First-principles data

| Compound | Case | Method | Remark | Result |
|---|---|---|---|---|
| splitting of Ge(OH)3-OSiH3 (model cluster for the oxide of SiGe) at its Ge–O bond with HF2⁻ as the etchant in aqueous medium | 6 further explicit waters, etchant at 1 mol/L, associative path | PBE0-D3(BJ)/SMD//B3LYP-D4 | this method missed its lab check | Gibbs energy of the reactant complex relative to the separated reactants (25 °C) 9.3 kJ/mol; Gibbs energy of the first transition state relative to the separated reactants (Ge-F forms, 25 °C) 31.2 kJ/mol; Gibbs energy of the intermediate relative to the separated reactants (adduct, 25 °C) 15.1 kJ/mol; Gibbs energy of the second transition state relative to the separated reactants (Ge-O breaks and H transfer, 25 °C) 40.9 kJ/mol; Gibbs energy of the product complex relative to the separated reactants (25 °C) 5.4 kJ/mol |
| cleavage of the Si–Ge bond by aqueous OH⁻ in the SiH2(GeH3)-GeH3 cluster model of SiGe | no further explicit waters, etchant at 1 mol/L, associative path | ωB97M-V/C-PCM//B3LYP-D4 | this method missed its lab check; with so few waters the separated reactants lie too high, so the etchant seems too reactive | Gibbs energy of the reactant complex relative to the separated reactants (25 °C) 18.0 kJ/mol; Gibbs energy of the first transition state relative to the separated reactants (Si-O forms, 25 °C) 15.3 kJ/mol; Gibbs energy of the first intermediate relative to the separated reactants (adduct, 25 °C) -54.6 kJ/mol; Gibbs energy of the second transition state relative to the separated reactants (Si-Ge breaks, 25 °C) -51.6 kJ/mol; Gibbs energy of the second intermediate relative to the separated reactants (with the bond broken and a new group on the center, 25 °C) -87.3 kJ/mol; Gibbs energy of the third transition state relative to the separated reactants (H transfer, 25 °C) -59.3 kJ/mol |
| cleavage of the Si–Si bond in the Si cluster model Si(SiH3)F2-SiH3 by aqueous F⁻ | 2 further explicit waters, etchant at 1 mol/L, associative path | ωB97M-V/SMD//B3LYP-D4 | this method missed its lab check | Gibbs energy of the reactant complex relative to the separated reactants (25 °C) 18.4 kJ/mol; Gibbs energy of the first transition state relative to the separated reactants (Si-F forms, 25 °C) 21.7 kJ/mol; Gibbs energy of the first intermediate relative to the separated reactants (adduct, 25 °C) -28.9 kJ/mol; Gibbs energy of the second transition state relative to the separated reactants (Si-O forms and Si-Si breaks, 25 °C) 29.1 kJ/mol; Gibbs energy of the second intermediate relative to the separated reactants (with the bond broken and a new group on the center, 25 °C) 24.7 kJ/mol; Gibbs energy of the third transition state relative to the separated reactants (2 H transfers, 25 °C) 25.1 kJ/mol |
| aqueous-phase scission of the indium–antimony bond in In(OH)2(H2O)-SbH2 (a molecular model for InSb) by HBr | 3 further explicit waters, etchant at 1 mol/L, its parts already together, a path on which the metal first binds the new group | ωB97M-V/C-PCM//B3LYP-D4 | this method missed its lab check; includes the metal's uptake of water; the metal may hold too few waters | Gibbs energy of the reactant complex relative to the separated reactants (25 °C) -72.7 kJ/mol; Gibbs energy of the first intermediate relative to the separated reactants (with the bond whole and a new group other than water on the metal, 25 °C) -91.4 kJ/mol; Gibbs energy of the second transition state relative to the separated reactants (H transfer, 25 °C) 61.5 kJ/mol; Gibbs energy of the second intermediate relative to the separated reactants (with the bond whole and a new group other than water on the metal, 25 °C) -14.0 kJ/mol; Gibbs energy of the third transition state relative to the separated reactants (In-Sb breaks, 25 °C) 6.8 kJ/mol; Gibbs energy of the product complex relative to the separated reactants (25 °C) -21.3 kJ/mol |
| aqueous-phase oxidation of In(OH)2(H2O)-PH2 (a model cluster for InP) with Br2 at the In-P bond | 3 further explicit waters, etchant at 1 mol/L, multistep oxidation | ωB97M-V/C-PCM//B3LYP-D4 | this method missed its lab check; includes the metal's uptake of water; the metal may hold too few waters | Gibbs energy of the reactant complex relative to the separated reactants (25 °C) -4.2 kJ/mol; Gibbs energy of the first intermediate relative to the separated reactants (with the bond whole and no new group other than water on the metal after the oxidant has split, 25 °C) -173.3 kJ/mol; Gibbs energy of the second intermediate relative to the separated reactants (with the bond whole and no new group other than water on the metal after the oxidant has split, 25 °C) -183.2 kJ/mol; Gibbs energy of the third transition state relative to the separated reactants (In-P breaks, 25 °C) -169.8 kJ/mol; Gibbs energy of the product complex relative to the separated reactants (25 °C) -313.2 kJ/mol |
| the aqueous cleavage of the Si-O bond of SiF3-OSi(OH)3 (a cluster model of SiO2) by F⁻ | 1 further explicit water, etchant at 1 mol/L, associative path | r²SCAN-D4/SMD//B3LYP-D4 | this method missed its lab check; with so few waters the separated reactants lie too high, so the etchant seems too reactive | Gibbs energy of the reactant complex relative to the separated reactants (25 °C) -29.0 kJ/mol; Gibbs energy of the first transition state relative to the separated reactants (Si-F forms, 25 °C) -27.4 kJ/mol; Gibbs energy of the first intermediate relative to the separated reactants (adduct, 25 °C) -78.8 kJ/mol; Gibbs energy of the second transition state relative to the separated reactants (Si-O forms, 25 °C) -55.8 kJ/mol; Gibbs energy of the second intermediate relative to the separated reactants (adduct, 25 °C) -65.4 kJ/mol; Gibbs energy of the third transition state relative to the separated reactants (Si-O breaks and H transfer, 25 °C) -14.5 kJ/mol |
| Ge-H scission in the germanium cluster model Ge(GeH3)3-H by H2O, assisted by NH3, in water | 3 further explicit waters, etchant at 1 mol/L, direct path with no adduct | r²SCAN-D4/SMD//B3LYP-D4 | this method missed its lab check | Gibbs energy of the reactant complex relative to the separated reactants (25 °C) 25.5 kJ/mol; Gibbs energy of the transition state relative to the separated reactants (Ge-O forms, Ge-H breaks and H transfer, 25 °C) 126.9 kJ/mol; Gibbs energy of the product complex relative to the separated reactants (25 °C) 23.7 kJ/mol |
| the aqueous cleavage of the Si-N bond of Si(NH2)3-NH2 (a cluster model of silicon nitride) by acid hydrolysis with H3O⁺ | 1 further explicit water, etchant at 1 mol/L, associative path | DLPNO-CCSD(T)/CBS//B3LYP-D4 plus ωB97M-V/SMD solvation | this method missed its lab check; with so few waters the separated reactants lie too high, so the etchant seems too reactive | Gibbs energy of the reactant complex relative to the separated reactants (25 °C) -51.0 kJ/mol; Gibbs energy of the first transition state relative to the separated reactants (Si-O forms, 25 °C) -25.9 kJ/mol; Gibbs energy of the first intermediate relative to the separated reactants (adduct, 25 °C) -33.3 kJ/mol; Gibbs energy of the second transition state relative to the separated reactants (2 H transfers, 25 °C) -15.1 kJ/mol; Gibbs energy of the second intermediate relative to the separated reactants (adduct, 25 °C) -118.3 kJ/mol; Gibbs energy of the third transition state relative to the separated reactants (Si-N breaks, 25 °C) -80.6 kJ/mol |
| the aqueous cleavage of the Al-O bond of [Al(OH)3-OSi(OH)3]⁻ (a cluster model of a silicate of Al) by HF with H3O⁺ | 3 further explicit waters, etchant at 1 mol/L, its parts already together, a path on which the metal first binds the new group | LC-ωPBE-D3(BJ)/SMD//B3LYP-D4 | this method missed its lab check; includes the metal's uptake of water; the metal may hold too few waters; forms with a further bridge, which can be much lower, were left out | Gibbs energy of the reactant complex relative to the separated reactants (25 °C) -48.3 kJ/mol |
| aqueous cleavage of the Zn-O bond of Zn(OH)(H2O)2-OIn(OH)2(H2O) (a cluster model of an oxide of In, Ga, Zn or Sn, such as IGZO or ITO) by water | 3 further explicit waters, in pure water, hydrolysis | PBE0-D3(BJ)/SMD//B3LYP-D4 | this method missed its lab check; includes the metal's uptake of water; the metal may hold too few waters; forms with a further bridge, which can be much lower, were left out | Gibbs energy of the reactant complex relative to the separated reactants (25 °C) -13.7 kJ/mol; Gibbs energy of the product complex relative to the separated reactants (25 °C) 7.8 kJ/mol |
| cleavage of the Si–O bond by aqueous H2PO4⁻ in the Si(OSiH3)(OH)F-OSiH3 cluster model of SiO2 | 3 further explicit waters, etchant at 1 mol/L, associative path | ωB97M-V/SMD//B3LYP-D4 | this method missed its lab check | Gibbs energy of the reactant complex relative to the separated reactants (25 °C) -1.7 kJ/mol; Gibbs energy of the first transition state relative to the separated reactants (Si-O forms, 25 °C) 18.5 kJ/mol; Gibbs energy of the intermediate relative to the separated reactants (adduct, 25 °C) 11.4 kJ/mol; Gibbs energy of the second transition state relative to the separated reactants (Si-O breaks and H transfer, 25 °C) 38.1 kJ/mol; Gibbs energy of the product complex relative to the separated reactants (25 °C) 17.7 kJ/mol |
| the aqueous cleavage of the Si-Ge bond of Si(GeH3)(OH)2-GeH3 (a cluster model of SiGe) by water | 2 further explicit waters, in pure water, associative path | r²SCAN-D4/SMD//B3LYP-D4 | this method missed its lab check | Gibbs energy of the reactant complex relative to the separated reactants (25 °C) 3.1 kJ/mol; Gibbs energy of the first transition state relative to the separated reactants (Si-O forms, 25 °C) 51.5 kJ/mol; Gibbs energy of the first intermediate relative to the separated reactants (adduct, 25 °C) 46.5 kJ/mol; Gibbs energy of the second transition state relative to the separated reactants (Si-Ge breaks, 25 °C) 65.9 kJ/mol; Gibbs energy of the second intermediate relative to the separated reactants (with the bond broken and a new group on the center, 25 °C) 58.1 kJ/mol; Gibbs energy of the third transition state relative to the separated reactants (H transfer, 25 °C) 57.7 kJ/mol |